formula & space group & case & method & remark & result \\
\hline
Mg3Y3AuSi2 & P-62m & - & r²SCAN & - & density of states within about 0.2 eV of the Fermi level 0.242 states/eV per atom; shear modulus (Hill average) 55.98 GPa; Young's modulus (Hill average) 135.7 GPa; elastic constant C11 142.9 GPa; elastic constant C12 30.71 GPa; elastic constant C13 58.73 GPa \\
Fe₁₃Ge₃ & Pm-3m & uniaxial strain ε = -1.5% along [111] & HSE & doubtful & volume 12.6 Å³ per atom \\
Nb₂Co₃NiSi₄ & P-4m2 & - & PET-OMat-S (machine-learned potential) & - & elastic constant C44 88.67 GPa; Poisson's ratio (Hill average) 0.298; longitudinal speed of sound in a polycrystal 6.788 km/s; transverse speed of sound in a polycrystal 3.643 km/s; elastic Debye temperature 516.3 K \\
TiV₂MoO₆ & R3 & - & MS-PBEl & doubtful: it includes the strain energy of another functional's geometry & formation energy -2.25 eV per atom \\